Relaxed structures from a DFT study of these cases:
- interstitial B in ZrSi2 (Cmcm)
- the rearranged defect that replaces one Zr with B in ZrSi2 (Cmcm)
- B on Si's site in ZrSi2 (Cmcm)

They can include metastable forms and reference structures, such as a clean host or a free molecule. Learned potentials proposed many of the starting structures, and made any amorphous part.

A periodic cell (BSi144Zr72), relaxed in r2SCAN:
217
Lattice="-11.0661 0 10.9963 -11.0661 0 -10.9963 0 -14.8708 10.9963" pbc="T T T"
Si -12.909 -0.785 -8.244
Si -9.223 -0.764 -8.246
Si -9.222 -3.715 -6.415
Zr -11.064 -1.575 -6.414
Si -11.073 -8.21 -4.578
Zr -9.225 -5.864 -4.581
Zr -12.899 -5.85 -4.595
Si -11.06 -3.717 -4.583
Si -16.6 -0.764 -4.582
Si -12.909 -0.764 -4.582
Si -9.221 -0.764 -4.583
Si -5.535 -0.785 -4.585
Si -11.073 -6.673 -2.753
Si -16.601 -3.699 -2.756
Si -12.908 -3.699 -2.756
Zr -14.755 -1.568 -2.752
Zr -11.065 -1.57 -2.751
Zr -7.381 -1.584 -2.751
Si -9.225 -3.716 -2.75
Si -5.536 -3.722 -2.749
Zr -11.057 -13.313 -0.916
Si -9.233 -11.16 -0.916
Si -11.077 -8.204 -0.916
Si -7.382 -8.208 -0.916
Si -14.755 -7.916 -0.916
Zr -9.226 -5.865 -0.916
Zr -5.535 -5.866 -0.916
Zr -16.606 -5.829 -0.916
Zr -12.903 -5.829 -0.916
Si -14.755 -3.699 -0.916
Si -11.055 -3.712 -0.916
Si -7.38 -3.73 -0.916
Si -20.289 -0.762 -0.916
Si -16.6 -0.756 -0.916
Si -12.909 -0.756 -0.916
Si -9.22 -0.762 -0.916
Si -5.539 -0.807 -0.916
Si -1.839 -0.807 -0.916
Si -11.061 -11.147 0.919
Si -7.377 -11.148 0.919
Zr -12.956 -9.026 0.874
Zr -9.229 -9.012 0.915
Si -11.073 -6.673 0.921
Si -7.382 -6.672 0.916
Si -20.284 -3.716 0.917
Si -16.601 -3.699 0.923
Si -12.908 -3.699 0.923
Si -9.225 -3.716 0.917
Si -5.536 -3.722 0.916
Zr -18.444 -1.57 0.918
Zr -14.755 -1.568 0.919
Zr -11.065 -1.57 0.918
Zr -7.381 -1.584 0.918
Zr -3.689 -1.59 0.917
Si -14.755 -6.552 0.964
Zr -11.072 -13.291 2.742
Si -12.908 -11.154 2.748
Si -9.223 -11.156 2.749
Si -18.436 -8.21 2.745
Si -14.755 -8.186 2.737
Si -11.073 -8.21 2.745
Si -7.379 -8.21 2.749
Zr -20.284 -5.864 2.748
Zr -9.225 -5.864 2.748
Zr -5.536 -5.865 2.748
Zr -1.841 -5.865 2.748
Si -18.449 -3.717 2.75
Si -11.06 -3.717 2.75
Si -3.689 -3.728 2.75
Si -16.6 -0.764 2.749
Si -12.909 -0.764 2.749
Zr -14.755 -13.323 2.753
Zr -7.377 -13.292 2.751
Si -5.536 -11.155 2.752
Si -3.689 -8.207 2.752
Zr -16.61 -5.85 2.763
Zr -12.899 -5.85 2.763
Si -14.755 -3.714 2.75
Si -7.378 -3.725 2.751
Si -9.221 -0.764 2.75
Si -5.535 -0.785 2.752
Si -12.909 -14.105 4.58
Si -9.222 -14.096 4.582
Si -14.755 -11.151 4.566
Si -3.689 -11.151 4.597
Si -18.444 -11.147 4.58
Si -11.066 -11.147 4.58
Si -7.378 -11.147 4.583
Zr -16.595 -9.01 4.571
Zr -12.915 -9.01 4.571
Zr -9.222 -9.011 4.582
Zr -5.529 -9.01 4.593
Si -18.448 -6.676 4.584
Si -14.755 -6.665 4.584
Si -11.062 -6.676 4.584
Si -7.382 -6.676 4.58
Si -3.689 -6.665 4.579
Si -16.601 -3.712 4.588
Si -12.908 -3.712 4.588
Si -9.222 -3.715 4.582
Si -5.535 -3.712 4.576
Si -1.842 -3.712 4.576
Zr -18.445 -1.575 4.581
Zr -14.755 -1.574 4.582
Zr -11.064 -1.575 4.581
Zr -7.379 -1.575 4.582
Zr -3.689 -1.574 4.582
Zr -18.443 -13.292 6.412
Zr -14.755 -13.292 6.41
Zr -11.066 -13.292 6.412
Zr -7.371 -13.291 6.421
Zr -3.689 -13.323 6.41
Si -16.602 -11.155 6.412
Si -12.908 -11.155 6.412
Si -9.221 -11.156 6.414
Si -5.536 -11.154 6.415
Si -18.445 -8.21 6.414
Si -14.755 -8.207 6.411
Si -11.064 -8.21 6.414
Si -7.37 -8.21 6.419
Si -3.689 -8.186 6.427
Zr -16.602 -5.865 6.416
Zr -12.908 -5.865 6.416
Zr -9.218 -5.864 6.415
Zr -5.544 -5.85 6.401
Si -18.444 -3.725 6.413
Si -14.755 -3.728 6.414
Si -11.066 -3.725 6.413
Si -7.383 -3.717 6.414
Si -3.689 -3.714 6.413
Si -12.909 -0.785 6.411
Si -9.223 -0.764 6.413
Si -16.6 -14.095 8.246
Si -12.91 -14.095 8.246
Si -9.224 -14.101 8.246
Si -5.535 -14.138 8.248
Si -3.689 -11.205 8.249
Si -22.127 -11.147 8.244
Si -18.443 -11.148 8.244
Si -14.755 -11.147 8.245
Si -11.066 -11.148 8.244
Si -7.382 -11.147 8.244
Zr -20.295 -9.012 8.248
Zr -16.6 -9.01 8.245
Zr -12.91 -9.01 8.245
Zr -9.214 -9.012 8.248
Si -18.448 -6.672 8.247
Si -14.755 -6.672 8.246
Si -11.062 -6.672 8.247
Si -7.37 -6.673 8.243
Si -3.689 -6.552 8.2
Si -12.907 -3.722 8.248
Si -9.218 -3.716 8.246
Zr -14.755 -1.59 8.247
Zr -11.062 -1.584 8.246
Zr -7.378 -1.57 8.246
Zr -5.487 -9.026 8.289
Zr -1.89 -9.026 8.289
Zr -3.689 -13.358 10.08
Zr -18.444 -13.291 10.08
Zr -14.755 -13.291 10.08
Zr -11.065 -13.291 10.08
Zr -7.387 -13.313 10.08
Si -16.6 -11.155 10.08
Si -12.909 -11.155 10.08
Si -9.211 -11.16 10.08
Si -5.532 -11.209 10.08
Si -1.846 -11.209 10.08
B -3.689 -9.905 10.08
Si -14.755 -8.207 10.08
Si -11.061 -8.208 10.08
Si -7.367 -8.204 10.08
Zr -12.909 -5.866 10.08
Zr -9.217 -5.865 10.08
Si -14.755 -3.733 10.08
Si -11.063 -3.73 10.08
Si -7.389 -3.712 10.08
Si -20.286 -14.101 11.914
Si -16.599 -14.095 11.914
Si -12.91 -14.095 11.914
Si -9.224 -14.101 11.914
Si -5.535 -14.138 11.912
Si -1.842 -14.138 11.912
Si -3.689 -11.205 11.911
Si -14.755 -11.147 11.915
Si -11.066 -11.148 11.916
Si -7.382 -11.147 11.916
Zr -16.6 -9.01 11.915
Zr -12.91 -9.01 11.915
Zr -9.214 -9.012 11.912
Zr -5.487 -9.026 11.87
Si -14.755 -6.672 11.913
Si -11.062 -6.672 11.913
Si -7.37 -6.673 11.917
Si -12.907 -3.722 11.912
Zr -11.063 -1.584 11.914
Zr -11.066 -13.292 13.748
Zr -7.371 -13.291 13.738
Si -12.908 -11.155 13.748
Si -9.221 -11.156 13.746
Si -5.536 -11.154 13.745
Si -11.064 -8.21 13.746
Si -11.066 -3.725 13.747
Zr -14.755 -13.292 13.75
Si -16.601 -14.105 15.58
Si -12.909 -14.105 15.58
Si -9.222 -14.096 15.578
Si -5.535 -14.105 15.576
Si -11.066 -11.147 15.58
Zr -12.915 -9.01 15.589
Zr -9.222 -9.011 15.578
Si -11.062 -6.676 15.576
Zr -11.072 -13.291 17.418
Si -12.908 -11.154 17.412
Si -9.223 -11.156 17.411
Si -12.908 -14.138 19.245
Si -9.22 -14.101 19.242

A periodic cell (BSi144Zr71), relaxed in r2SCAN:
216
Lattice="-11.0661 0 10.9963 -11.0661 0 -10.9963 0 -14.8708 10.9963" pbc="T T T"
Si -12.901 -0.723 -8.284
Si -9.212 -0.771 -8.24
Si -9.222 -3.709 -6.413
Zr -11.068 -1.569 -6.416
Si -11.069 -8.202 -4.577
Zr -12.912 -5.859 -4.58
Zr -9.223 -5.858 -4.581
Si -11.067 -3.719 -4.584
Si -7.375 -3.715 -4.57
Si -16.595 -0.761 -4.586
Si -12.922 -0.765 -4.603
Si -9.216 -0.771 -4.577
Si -5.523 -0.732 -4.561
Si -16.597 -3.715 -2.75
Si -12.912 -3.712 -2.751
Zr -14.755 -1.575 -2.759
Zr -11.073 -1.573 -2.755
Si -11.061 -11.15 -2.734
Si -11.065 -6.666 -2.748
Si -9.216 -3.703 -2.746
Si -5.541 -3.716 -2.735
Zr -7.366 -1.568 -2.728
Zr -11.038 -13.299 -0.896
Si -12.896 -11.185 -0.894
Si -9.218 -11.152 -0.913
Si -14.754 -8.198 -0.909
Si -11.06 -8.204 -0.915
Si -7.377 -8.198 -0.917
Zr -16.598 -5.864 -0.914
Zr -12.911 -5.86 -0.915
Zr -9.224 -5.861 -0.917
Zr -5.535 -5.874 -0.916
Si -14.754 -3.723 -0.918
Si -11.065 -3.72 -0.915
Si -7.373 -3.723 -0.913
Si -3.7 -3.734 -0.91
Si -20.273 -0.777 -0.916
Si -16.596 -0.769 -0.916
Si -12.913 -0.767 -0.918
Si -9.234 -0.773 -0.921
Si -1.835 -0.803 -0.905
Si -5.551 -0.601 -0.754
Si -14.75 -11.128 0.901
Si -11.051 -11.141 0.918
Si -7.374 -11.148 0.916
Zr -12.899 -8.998 0.914
Zr -9.213 -9.003 0.92
Si -14.755 -6.664 0.922
Si -11.066 -6.667 0.92
Si -7.38 -6.66 0.918
Si -20.285 -3.718 0.92
Si -16.597 -3.716 0.92
Si -12.909 -3.714 0.921
Si -9.221 -3.714 0.918
Si -5.537 -3.719 0.916
Si -1.849 -3.713 0.916
Zr -18.437 -1.579 0.92
Zr -14.754 -1.575 0.918
Zr -11.07 -1.573 0.922
Zr -7.41 -1.593 0.918
Zr -3.667 -1.603 0.918
Si -5.545 -0.531 2.569
Zr -14.766 -13.294 2.689
Zr -11.07 -13.303 2.732
Zr -7.377 -13.298 2.749
Si -12.918 -11.168 2.737
Si -9.225 -11.159 2.745
Si -14.752 -8.206 2.749
Si -3.688 -8.198 2.749
Si -3.696 -3.719 2.74
Si -16.595 -0.773 2.749
Si -18.448 -8.208 2.753
Si -11.064 -8.204 2.751
Si -7.377 -8.198 2.751
Zr -20.286 -5.862 2.754
Zr -16.6 -5.861 2.753
Zr -12.91 -5.859 2.753
Zr -9.224 -5.859 2.754
Zr -5.534 -5.869 2.751
Zr -1.842 -5.864 2.752
Si -18.442 -3.723 2.757
Si -14.754 -3.72 2.758
Si -11.067 -3.718 2.758
Si -7.372 -3.721 2.75
Si -12.914 -0.771 2.753
Si -9.235 -0.774 2.768
Zr -3.706 -1.557 4.544
Si -12.924 -14.084 4.555
Si -9.221 -14.097 4.582
Si -14.756 -11.161 4.561
Si -11.066 -11.155 4.575
Si -7.379 -11.153 4.583
Zr -16.599 -9.013 4.579
Zr -12.91 -9.015 4.579
Zr -9.22 -9.013 4.584
Zr -5.533 -9.007 4.58
Si -18.444 -6.671 4.584
Si -14.755 -6.67 4.583
Si -11.066 -6.669 4.584
Si -7.377 -6.665 4.585
Si -3.688 -6.664 4.583
Si -16.597 -3.711 4.59
Si -12.913 -3.71 4.592
Si -9.218 -3.705 4.583
Si -5.531 -3.706 4.569
Si -1.852 -3.705 4.575
Zr -18.438 -1.571 4.594
Zr -14.754 -1.57 4.6
Zr -11.081 -1.568 4.605
Zr -7.356 -1.561 4.561
Zr -18.439 -13.298 6.407
Zr -14.764 -13.299 6.4
Zr -11.069 -13.298 6.407
Zr -7.36 -13.298 6.425
Zr -3.7 -13.281 6.391
Si -16.601 -11.159 6.41
Si -12.915 -11.161 6.407
Si -9.226 -11.164 6.41
Si -5.545 -11.148 6.397
Si -1.844 -11.146 6.408
Si -18.444 -8.206 6.414
Si -14.755 -8.205 6.413
Si -11.066 -8.205 6.414
Si -7.376 -8.205 6.416
Si -3.688 -8.198 6.417
Zr -16.6 -5.863 6.415
Zr -12.91 -5.864 6.417
Zr -9.22 -5.861 6.415
Zr -5.532 -5.86 6.416
Si -14.757 -3.719 6.435
Si -11.068 -3.721 6.421
Si -7.375 -3.717 6.404
Si -3.69 -3.715 6.4
Si -9.214 -0.775 6.408
Si -12.937 -0.709 6.474
Si -16.598 -14.107 8.246
Si -12.913 -14.108 8.239
Si -9.216 -14.098 8.248
Si -14.756 -11.152 8.239
Si -11.071 -11.154 8.246
Si -18.44 -11.15 8.244
Si -3.682 -11.127 8.241
Zr -20.284 -9.009 8.246
Zr -16.598 -9.011 8.246
Zr -12.912 -9.014 8.245
Zr -9.224 -9.016 8.246
Si -18.446 -6.667 8.246
Si -14.755 -6.667 8.246
Si -11.064 -6.67 8.247
Si -7.375 -6.672 8.249
Si -3.689 -6.666 8.25
Si -9.22 -3.712 8.247
Zr -7.371 -1.577 8.242
Si -5.474 -14.084 8.309
Si -7.394 -11.168 8.253
Zr -5.53 -9.032 8.253
Zr -1.841 -9.023 8.26
Si -12.911 -3.715 8.256
Zr -14.78 -1.602 8.27
Zr -11.056 -1.586 8.255
B -3.705 -13.085 8.883
Zr -18.444 -13.298 10.076
Zr -14.754 -13.299 10.076
Zr -11.062 -13.302 10.082
Zr -7.402 -13.298 10.08
Si -16.599 -11.158 10.078
Si -12.911 -11.16 10.078
Si -9.232 -11.162 10.081
Si -5.616 -11.14 10.123
Si -14.754 -8.201 10.079
Si -11.067 -8.205 10.08
Si -7.378 -8.21 10.083
Zr -12.908 -5.868 10.08
Zr -9.219 -5.866 10.081
Si -11.06 -3.733 10.082
Si -7.375 -3.725 10.078
Si -4.498 -13.297 10.753
Si -1.919 -14.074 11.825
Si -20.28 -14.121 11.917
Si -16.597 -14.107 11.912
Si -12.91 -14.108 11.913
Si -9.191 -14.127 11.921
Si -11.071 -11.15 11.915
Si -7.399 -11.168 11.933
Si -14.755 -11.148 11.909
Zr -16.599 -9.008 11.912
Zr -12.912 -9.01 11.912
Zr -9.23 -9.01 11.915
Zr -5.537 -9.012 11.92
Si -14.753 -6.662 11.913
Si -11.065 -6.667 11.913
Si -7.378 -6.67 11.916
Zr -11.041 -1.588 11.907
Zr -14.755 -13.296 13.749
Zr -11.066 -13.301 13.746
Si -16.6 -11.156 13.741
Si -12.909 -11.158 13.743
Si -5.545 -11.175 13.738
Si -11.067 -8.202 13.747
Si -11.066 -3.721 13.745
Zr -7.399 -13.299 13.77
Si -9.227 -11.164 13.755
Si -5.526 -14.136 15.545
Si -16.607 -14.109 15.568
Si -12.907 -14.112 15.58
Si -9.234 -14.088 15.589
Si -11.068 -11.157 15.587
Si -7.384 -11.153 15.577
Si -14.757 -11.138 15.561
Zr -12.912 -9.009 15.578
Zr -9.226 -9.013 15.582
Si -11.067 -6.668 15.582
Zr -11.096 -13.295 17.442
Si -9.227 -11.163 17.417
Si -9.227 -14.115 19.243
Si -13.005 -14.02 19.374

A periodic cell (BSi144Zr71), relaxed in r2SCAN:
216
Lattice="-11.0661 0 10.9963 -11.0661 0 -10.9963 0 -14.8708 10.9963" pbc="T T T"
Si -12.933 -0.743 -8.283
Si -9.214 -0.773 -8.24
Si -9.216 -3.704 -6.412
Zr -11.073 -1.567 -6.427
Si -11.073 -8.211 -4.578
Zr -12.91 -5.858 -4.585
Zr -9.224 -5.859 -4.583
Si -11.065 -3.717 -4.584
Si -7.371 -3.716 -4.578
Si -16.596 -0.77 -4.584
Si -12.911 -0.762 -4.588
Si -9.224 -0.767 -4.592
Si -5.539 -0.527 -4.409
Si -11.071 -6.671 -2.75
Si -16.596 -3.714 -2.751
Si -12.905 -3.71 -2.752
Zr -14.753 -1.573 -2.752
Zr -11.062 -1.568 -2.752
Si -9.211 -3.705 -2.75
Si -5.537 -3.719 -2.746
Zr -7.387 -1.576 -2.744
Si -5.492 -0.54 -1.069
Zr -11.071 -13.307 -0.921
Si -12.925 -11.162 -0.861
Si -14.758 -8.184 -0.915
Si -11.066 -8.198 -0.914
Si -7.382 -8.203 -0.916
Zr -16.6 -5.86 -0.918
Zr -12.911 -5.855 -0.917
Zr -9.223 -5.86 -0.917
Zr -5.536 -5.876 -0.917
Si -14.754 -3.72 -0.915
Si -11.062 -3.716 -0.919
Si -7.367 -3.719 -0.919
Si -20.281 -0.773 -0.918
Si -16.596 -0.77 -0.919
Si -12.91 -0.766 -0.917
Si -9.221 -0.766 -0.912
Si -1.839 -0.839 -0.934
Si -7.378 -11.152 0.916
Si -11.071 -11.144 0.908
Zr -12.9 -8.978 0.929
Zr -9.224 -9.013 0.916
Si -14.758 -6.653 0.918
Si -11.063 -6.657 0.918
Si -7.38 -6.667 0.916
Si -20.285 -3.714 0.918
Si -16.598 -3.713 0.919
Si -12.91 -3.709 0.918
Si -9.214 -3.704 0.916
Si -5.543 -3.717 0.902
Zr -18.438 -1.575 0.92
Zr -14.754 -1.574 0.923
Zr -11.067 -1.572 0.92
Zr -7.365 -1.565 0.899
Zr -3.713 -1.598 0.907
Si -14.741 -11.064 0.996
Zr -14.752 -13.278 2.708
Zr -11.091 -13.3 2.721
Si -9.227 -11.164 2.746
Si -18.445 -8.205 2.75
Si -7.379 -8.205 2.746
Si -3.689 -8.205 2.748
Zr -16.601 -5.858 2.75
Zr -9.221 -5.857 2.749
Zr -5.534 -5.862 2.749
Zr -1.842 -5.865 2.749
Si -7.377 -3.717 2.74
Si -3.69 -3.724 2.735
Si -0.002 -3.72 2.747
Si -16.597 -0.763 2.749
Si -9.214 -0.769 2.744
Zr -7.373 -13.299 2.752
Si -12.901 -11.135 2.764
Si -14.758 -8.187 2.751
Si -11.061 -8.192 2.752
Zr -20.287 -5.86 2.751
Zr -12.91 -5.854 2.751
Si -18.443 -3.715 2.76
Si -14.757 -3.714 2.762
Si -11.066 -3.718 2.75
Si -12.92 -0.769 2.765
Si -5.542 -0.774 2.751
Si -12.916 -14.103 4.568
Si -9.232 -14.085 4.572
Si -11.063 -11.154 4.58
Si -7.388 -11.151 4.575
Si -3.69 -11.157 4.585
Si -14.757 -11.144 4.591
Zr -16.6 -9.011 4.583
Zr -12.91 -9.006 4.586
Zr -9.224 -9.011 4.579
Zr -5.534 -9.009 4.576
Si -18.446 -6.667 4.582
Si -14.757 -6.659 4.585
Si -11.065 -6.663 4.583
Si -7.377 -6.67 4.579
Si -3.688 -6.67 4.58
Si -16.599 -3.705 4.595
Si -12.918 -3.706 4.588
Si -9.222 -3.713 4.581
Si -5.531 -3.714 4.578
Si -1.844 -3.71 4.575
Zr -18.42 -1.558 4.603
Zr -14.774 -1.558 4.614
Zr -11.063 -1.572 4.58
Zr -7.376 -1.576 4.581
Zr -3.688 -1.572 4.57
Zr -18.443 -13.301 6.413
Zr -14.753 -13.297 6.407
Zr -11.064 -13.301 6.413
Zr -7.394 -13.294 6.385
Si -16.599 -11.159 6.415
Si -12.909 -11.159 6.415
Si -9.225 -11.164 6.405
Si -5.553 -11.165 6.399
Si -18.448 -8.204 6.415
Si -14.757 -8.2 6.415
Si -11.066 -8.203 6.414
Si -7.381 -8.206 6.41
Si -3.686 -8.207 6.416
Zr -16.604 -5.869 6.414
Zr -12.909 -5.865 6.412
Zr -9.219 -5.865 6.411
Zr -5.533 -5.861 6.412
Si -14.764 -3.724 6.42
Si -11.066 -3.725 6.414
Si -7.376 -3.724 6.411
Si -3.688 -3.721 6.409
Si -9.217 -0.766 6.409
Si -12.899 -0.744 6.436
Zr -3.696 -13.29 6.455
Si -16.596 -14.108 8.245
Si -12.909 -14.104 8.245
Si -9.173 -14.111 8.245
Si -18.445 -11.152 8.249
Si -14.755 -11.151 8.248
Si -11.069 -11.151 8.245
Si -7.387 -11.169 8.232
Si -3.73 -11.102 8.168
Zr -20.291 -9.015 8.248
Zr -16.601 -9.012 8.247
Zr -12.912 -9.011 8.248
Zr -9.228 -9.014 8.245
Zr -5.542 -9.004 8.238
Si -18.449 -6.667 8.246
Si -14.755 -6.664 8.247
Si -11.064 -6.669 8.248
Si -7.379 -6.669 8.244
Si -3.688 -6.662 8.243
Si -12.915 -3.72 8.246
Si -9.219 -3.721 8.244
Zr -14.731 -1.613 8.237
Zr -11.042 -1.599 8.247
Zr -7.374 -1.578 8.245
Zr -1.855 -9.032 8.263
Si -4.393 -13.225 9.355
Si -5.605 -11.138 10.037
Zr -18.445 -13.3 10.082
Zr -14.754 -13.3 10.081
Zr -11.058 -13.301 10.076
Zr -7.362 -13.294 10.096
Si -20.291 -11.162 10.076
Si -16.6 -11.16 10.079
Si -12.909 -11.162 10.079
Si -9.222 -11.167 10.079
Si -14.755 -8.202 10.08
Si -11.065 -8.207 10.08
Si -7.381 -8.209 10.078
Zr -12.908 -5.87 10.081
Zr -9.218 -5.868 10.081
Si -14.765 -3.735 10.076
Si -11.058 -3.737 10.08
Si -7.378 -3.723 10.082
B -3.145 -12.697 10.891
Si -1.941 -14.119 11.807
Si -5.478 -14.156 11.897
Si -20.295 -14.113 11.911
Si -16.598 -14.107 11.91
Si -12.912 -14.107 11.917
Si -9.21 -14.093 11.911
Si -14.757 -11.152 11.915
Si -11.069 -11.155 11.912
Si -7.391 -11.165 11.914
Zr -16.601 -9.011 11.91
Zr -12.911 -9.015 11.913
Zr -9.223 -9.017 11.915
Zr -5.533 -9.022 11.908
Si -14.754 -6.666 11.913
Si -11.064 -6.673 11.914
Si -7.377 -6.671 11.913
Si -12.909 -3.718 11.906
Zr -11.054 -1.585 11.906
Zr -11.068 -13.3 13.747
Zr -7.367 -13.307 13.739
Si -16.602 -11.159 13.744
Si -12.915 -11.162 13.748
Si -9.224 -11.165 13.747
Si -11.067 -8.207 13.747
Zr -14.764 -13.3 13.753
Si -5.552 -11.16 13.759
Si -16.594 -14.138 15.603
Si -12.921 -14.091 15.594
Si -9.222 -14.094 15.577
Si -5.528 -14.11 15.572
Si -11.068 -11.158 15.582
Si -7.381 -11.154 15.582
Zr -12.911 -9.015 15.578
Zr -9.224 -9.018 15.58
Si -11.067 -6.673 15.579
Zr -11.073 -13.313 17.42
Si -12.912 -11.174 17.408
Si -9.23 -11.167 17.418
Si -9.225 -14.113 19.243
Si -11.065 -11.168 19.242
Si -12.983 -14.122 19.305

A periodic cell (BSi144Zr71), relaxed in r2SCAN:
216
Lattice="-11.0661 0 10.9963 -11.0661 0 -10.9963 0 -14.8708 10.9963" pbc="T T T"
Si -12.9 -0.711 -8.29
Si -9.214 -0.765 -8.234
Si -9.22 -3.713 -6.415
Zr -11.069 -1.573 -6.42
Si -11.069 -8.212 -4.583
Zr -12.911 -5.861 -4.584
Zr -9.225 -5.863 -4.583
Si -11.068 -3.723 -4.586
Si -7.379 -3.724 -4.573
Si -16.597 -0.771 -4.587
Si -12.913 -0.775 -4.586
Si -9.224 -0.77 -4.585
Si -5.534 -0.686 -4.519
Si -11.068 -6.675 -2.75
Si -12.912 -3.716 -2.75
Si -9.228 -3.717 -2.75
Zr -14.755 -1.576 -2.752
Zr -11.07 -1.579 -2.75
Si -11.064 -11.151 -2.739
Si -5.538 -3.715 -2.748
Zr -7.377 -1.57 -2.745
Si -5.502 -0.679 -0.999
Zr -11.066 -13.301 -0.909
Si -9.23 -11.158 -0.916
Si -14.753 -8.209 -0.918
Si -11.066 -8.215 -0.916
Si -7.379 -8.201 -0.917
Zr -16.596 -5.863 -0.916
Zr -12.912 -5.862 -0.915
Zr -9.225 -5.863 -0.917
Zr -5.535 -5.866 -0.919
Si -14.754 -3.723 -0.915
Si -11.067 -3.722 -0.915
Si -7.381 -3.721 -0.925
Si -20.282 -0.777 -0.914
Si -16.598 -0.769 -0.914
Si -12.911 -0.767 -0.914
Si -9.222 -0.773 -0.922
Si -1.858 -0.756 -0.901
Si -11.066 -11.15 0.909
Si -7.378 -11.149 0.916
Zr -12.912 -9.02 0.913
Zr -9.22 -9.009 0.918
Si -14.755 -6.678 0.918
Si -11.069 -6.675 0.916
Si -7.379 -6.665 0.914
Si -20.286 -3.714 0.92
Si -16.598 -3.716 0.92
Si -12.91 -3.712 0.919
Si -9.213 -3.701 0.913
Si -5.536 -3.708 0.903
Zr -18.439 -1.577 0.923
Zr -14.755 -1.575 0.922
Zr -11.066 -1.57 0.917
Zr -7.367 -1.563 0.887
Zr -3.694 -1.58 0.91
Zr -11.075 -13.306 2.739
Zr -7.38 -13.297 2.749
Si -9.231 -11.162 2.744
Si -5.538 -11.157 2.749
Si -18.439 -8.215 2.747
Si -14.753 -8.218 2.749
Si -11.068 -8.207 2.748
Si -7.379 -8.198 2.748
Si -3.689 -8.199 2.748
Zr -12.911 -5.859 2.749
Zr -9.223 -5.853 2.746
Zr -5.534 -5.858 2.745
Zr -1.843 -5.861 2.747
Si -7.374 -3.709 2.736
Si -3.69 -3.714 2.731
Si -9.216 -0.76 2.743
Si -5.536 -0.691 2.689
Zr -14.75 -13.29 2.764
Si -16.596 -11.159 2.753
Si -12.914 -11.155 2.751
Zr -20.284 -5.865 2.751
Zr -16.597 -5.861 2.752
Si -18.439 -3.723 2.757
Si -14.754 -3.718 2.76
Si -11.067 -3.714 2.752
Si -16.596 -0.774 2.762
Si -12.917 -0.762 2.763
Si -12.904 -14.114 4.581
Si -9.214 -14.085 4.592
Si -11.068 -11.153 4.576
Si -7.385 -11.154 4.587
Si -14.755 -11.141 4.581
Si -3.696 -11.15 4.591
Zr -16.601 -9.009 4.584
Zr -12.908 -9.007 4.586
Zr -9.223 -9.013 4.58
Zr -5.537 -9.006 4.577
Si -18.443 -6.674 4.58
Si -14.754 -6.671 4.58
Si -11.064 -6.668 4.579
Si -7.379 -6.661 4.578
Si -3.689 -6.662 4.578
Si -16.596 -3.71 4.59
Si -12.912 -3.706 4.588
Si -9.222 -3.704 4.578
Si -5.532 -3.705 4.572
Si -1.848 -3.709 4.575
Zr -18.435 -1.571 4.602
Zr -14.756 -1.563 4.61
Zr -11.074 -1.563 4.588
Zr -7.371 -1.566 4.57
Zr -3.69 -1.562 4.557
Zr -18.446 -13.298 6.416
Zr -14.756 -13.296 6.409
Zr -11.067 -13.297 6.416
Si -16.602 -11.158 6.415
Si -12.909 -11.157 6.416
Si -9.216 -11.163 6.413
Si -5.557 -11.145 6.403
Si -18.446 -8.206 6.414
Si -14.755 -8.202 6.416
Si -11.064 -8.201 6.414
Si -7.382 -8.198 6.409
Si -3.688 -8.2 6.411
Zr -16.6 -5.866 6.414
Zr -12.907 -5.865 6.413
Zr -9.221 -5.856 6.411
Zr -5.533 -5.857 6.411
Si -14.751 -3.724 6.429
Si -11.067 -3.716 6.416
Si -7.377 -3.717 6.407
Si -3.689 -3.717 6.404
Si -9.221 -0.767 6.407
Zr -7.352 -13.316 6.457
Zr -3.765 -13.303 6.466
Si -12.916 -0.692 6.473
B -5.614 -14.398 8.19
Si -16.599 -14.107 8.245
Si -12.913 -14.107 8.245
Si -9.227 -14.115 8.244
Si -18.445 -11.15 8.246
Si -14.755 -11.15 8.246
Si -11.066 -11.15 8.247
Si -7.382 -11.144 8.238
Si -3.705 -11.102 8.213
Zr -20.285 -9.009 8.244
Zr -16.6 -9.011 8.248
Zr -12.91 -9.01 8.248
Zr -9.223 -9.011 8.245
Zr -5.537 -8.997 8.24
Si -18.446 -6.668 8.246
Si -14.753 -6.664 8.247
Si -11.062 -6.667 8.247
Si -7.377 -6.667 8.246
Si -3.688 -6.668 8.247
Si -9.223 -3.709 8.245
Si -5.533 -3.714 8.246
Zr -14.754 -1.603 8.233
Zr -7.376 -1.576 8.246
Zr -1.844 -9.022 8.251
Si -12.9 -3.72 8.252
Zr -11.059 -1.581 8.258
Si -2.012 -14.003 8.395
Si -4.316 -13.247 9.323
Zr -7.343 -13.312 10.012
Zr -18.45 -13.298 10.079
Zr -14.756 -13.299 10.081
Zr -11.06 -13.298 10.08
Si -16.602 -11.159 10.081
Si -12.91 -11.16 10.081
Si -9.209 -11.167 10.076
Si -5.532 -11.168 10.053
Si -1.876 -11.22 10.087
Si -14.755 -8.201 10.079
Si -11.063 -8.205 10.08
Si -7.375 -8.211 10.08
Zr -12.906 -5.868 10.08
Zr -9.218 -5.866 10.081
Si -14.751 -3.73 10.074
Si -11.058 -3.729 10.081
Si -7.376 -3.723 10.081
Si -5.319 -13.981 11.761
Si -1.973 -14.02 11.829
Si -20.292 -14.115 11.917
Si -16.6 -14.108 11.918
Si -12.914 -14.104 11.919
Si -9.194 -14.095 11.896
Si -14.757 -11.151 11.916
Si -11.066 -11.153 11.912
Si -7.381 -11.17 11.898
Si -3.668 -11.208 11.889
Zr -16.6 -9.01 11.912
Zr -12.91 -9.013 11.913
Zr -9.221 -9.019 11.912
Zr -5.52 -9.036 11.909
Si -14.755 -6.664 11.911
Si -11.062 -6.671 11.913
Si -7.371 -6.678 11.914
Si -12.906 -3.712 11.906
Zr -11.05 -1.583 11.908
Zr -11.067 -13.301 13.746
Zr -7.356 -13.309 13.719
Si -12.912 -11.161 13.747
Si -9.212 -11.171 13.739
Si -11.064 -8.207 13.745
Si -11.063 -3.722 13.744
Zr -14.761 -13.297 13.761
Si -16.615 -14.109 15.582
Si -12.928 -14.094 15.602
Si -9.222 -14.083 15.576
Si -5.537 -14.112 15.571
Si -11.068 -11.161 15.585
Si -7.374 -11.159 15.567
Zr -12.913 -9.015 15.576
Zr -9.222 -9.021 15.576
Si -11.067 -6.673 15.578
Zr -11.092 -13.303 17.434
Si -12.92 -11.168 17.405
Si -9.234 -11.166 17.417
Si -9.235 -14.112 19.245
